First-principles data

According to HSE06 at r2SCAN's lattice, interstitial B in alpha-quartz SiO2 (space group P3221) (charge +1, C1 symmetry) (remark: the structure may be metastable in r2SCAN) has an average B–O bond length over 2 bonds to the defect B of 1.305 Å.